DFT results

otherwise bare InN(10-10), reaction SiH4(g) + NH2* → NH(SiH3)* + H2(g) (exchange with a surface group; the molecule's Si atom gives one of its own H atoms to the leaving group, and takes the surface's) at a surface In atom, H adsorbed on a neighbouring N atom, 1.61 nm² slab cell
functional: HSE06-D3(BJ)//r2SCAN+rVV10
remark: not checked against measurements; the surface rearranged as it relaxed
reaction energy (from the separated reactants to the separated products): -0.57 eV

the reaction AlH(CH3)2* → Al(CH3)2* + H* on Al-terminated γ-TiAl(110) precovered with 7.3 I per nm², 1.37 nm² cell
functional: rev-vdW-DF2
remark: this method missed its lab check on clean surfaces' barriers; the surface itself rearranges; the layer rearranges into a lower form than its reference; an adsorbed state may be short-lived; the layer has a lower arrangement that the search missed; counts from the reactant's rearranged layer; the search may have missed a lower arrangement of the layer; may include a further rebuilding of the surface; the barrier may be too low, as DFT didn't follow the whole path
activation barrier from the adsorbed reactant: 0.39 eV
reverse activation barrier from the separately adsorbed products: 1.30 eV

4H-SiC, Ti–O complex (Ti_Si–O_i), 4H polytype, charge +1, spin 1/2, on the quasi-cubic site of Si, about Cs symmetry, nucleus: Si with 4 C at 1.87 to 1.91 Å, 4.75 Å from the atom with the most spin
functional: HSE06
remark: the isotropic part lacks core polarization
principal ²⁹Si hyperfine value (smallest in size): -13.0 MHz
principal ²⁹Si hyperfine value (middle in size): -13.3 MHz
principal ²⁹Si hyperfine value (largest in size): -22.9 MHz

α-BeO, B-for-Be substitution (B_Be), q = -3, point group C1
functional: RPBE at r2SCAN's lattice
bond length B-O (at the defect): 1.414 Å

ferroelectric orthorhombic HfO2, Y–H complex (Y_Hf–H_i), charge -2, C1 symmetry, local vibrational mode: the highest of 3
functional: HSE06 at r2SCAN's lattice
harmonic wavenumber (96-site cell, one k-point): 1495 cm-1

Cl at the fcc Au Σ5 (210)[001] symmetric tilt GB, Au substitutional site, 1.4 Å off the boundary plane, 1 solute/0.76 nm²
functional: r2SCAN
remark: this method missed its lab check
segregation energy from a substitutional site in bulk Au (negative if bound): -0.68 eV

reaction Ru(Cp)* → Ru(cyclo[CCHCHCHCH])* + H* on Al/Ru-terminated RuAl(110)
functional: rev-vdW-DF2
remark: this method missed its lab check
activation barrier from the adsorbed reactant: 1.02 eV

zinc-blende GeSi (F-43m), O-for-Ge substitution (O_Ge), ordered model, defect charge -1, 1 unpaired electron, O moved off site as if an interstitial adjacent to a vacancy, carriers not scattering phonons, 1·10²⁰ defects/cm³
functional: r2SCAN + T-matrix and Boltzmann transport
remark: this method missed its lab check on dopants that give free carriers; leaves out scattering by the defect's spin or reorientation; the real, disordered material conducts heat much less well
mean phonon-defect scattering rate (0.5 THz): 0.074 ns⁻¹
mean phonon-defect scattering rate (1 THz): 1.3 ns⁻¹
mean phonon-defect scattering rate (1.5 THz): 10 ns⁻¹
mean phonon-defect scattering rate (2 THz): 72 ns⁻¹
mean phonon-defect scattering rate (3 THz): 100 ns⁻¹
mean phonon-defect scattering rate (4 THz): 110 ns⁻¹

reaction Ru(C2H5)Cp(CO)2* → Ru(C2H5)(CO)2* + (Cp)* on Ru(0001) precovered with 1.9 (Cp) per nm², surface cell area 1.59 nm²
functional: harmonic transition-state theory on optB88-vdW//rev-vdW-DF2
remark: the same calculation in rev-vdW-DF2 missed its lab check on clean surfaces' barriers; DFT didn't follow the whole path; may be too fast, as any rise to the separated fragments isn't counted
log10 of the forward rate constant in s⁻¹ (200 °C): 3.5
log10 of the forward rate constant in s⁻¹ (300 °C): 5.1
log10 of the forward rate constant in s⁻¹ (400 °C): 6.3
log10 of the reaction probability per collision from the gas (300 °C, if the layer doesn't block it): 0.0

Ga-Zn-O in the amorphous phase (Ga:Zn at. ratio 2:1), O atom (bonded to 3 Ga; 3.00 Å from the defect) at an O vacancy holding one H (charge +1; as H on metal; the missing O was bonded to 2 Ga and 1 Zn; nearest metals Ga at 1.7 Å, Zn at 1.8 Å, Ga at 3.0 Å, Zn at 3.3 Å and Ga at 3.5 Å)
functional: LAK on r2SCAN geometries
remark: such values missed their lab check; a learned potential made the glass
quadrupole coupling C_Q of ¹⁷O: 4.05 MHz

CaF2 surface with (111) orientation, reaction Ca(OCH3)* + F* + CH3OH(g) → Ca(OCH3)2* + HF(g) at a top Ca atom (originally bonded to 7 F), 1.52 nm² surface cell
functional: rev-vdW-DF2//r2SCAN+rVV10
remark: not checked against measurements
reaction energy of the ligand's uptake: 0.75 eV

bond scission in SiHCl3* yielding SiHCl2* + Cl* on Si-terminated Mo3Si(110) after adsorption of an additional 8.9 Si atoms nm⁻², surface cell area 1.35 nm²
functional: harmonic transition-state theory on RPBE//rev-vdW-DF2
remark: the reactant is unbound in this method, so this means little
log10 of the forward rate constant in s⁻¹ (200 °C): 2.9
log10 of the forward rate constant in s⁻¹ (300 °C): 4.4
log10 of the forward rate constant in s⁻¹ (400 °C): 5.6

gas-phase proton-transfer reaction RuF5 + H2O2 → Ru(OOH)F4 + HF
functional: r2SCAN-D4//ωB97X-D3(BJ)
remark: the same calculation in ωB97M-V missed its lab check on transition metals' reaction enthalpies
reaction enthalpy at 298 K: -69.3 kJ/mol

Br-exchanged Ge(100)-(2×1):H (one H per dimer atom) with 3.1 H per nm² converted to Br, removal of one surface atom as GeBr2(g), 1.28 nm² surface cell
functional: r2SCAN+rVV10
remark: not checked against measurements; an upper bound
removal energy (at the easiest site found, with any ligands taken from the surface): 4.21 eV

gas-phase dissociative ionization e⁻ + Fe(CO)4(NMe3) → Fe(CO)4 + NMe3⁺ + 2 e⁻
functional: B2GP-PLYP-D3(BJ)//ωB97X-D3(BJ)
remark: not checked against measurements; the double hybrid and the other functionals disagree; a ground state's spin is unsure; spin-contaminated
thermochemical threshold energy at 0 K: 10.21 eV

AlSb (F-43m), recoiling Al atom, bonded to 4 Sb, 144-atom cell at 0 K, kicked about 3° off [110], 38° from pointing at a bonded neighbour, on a line that passes 0.2 Å from the Al atom 4.4 Å ahead, one trajectory after a recoil of 11.9 eV
functional: r2SCAN molecular dynamics
number of vacant Al sites left: 0.00
number of vacant Sb sites left: 0.00
number of atoms left out of place (interstitial, shifted or on another element's site): 2
number of atoms that took a like atom's site: 1
final distance of the struck atom from its site: 4.3 Å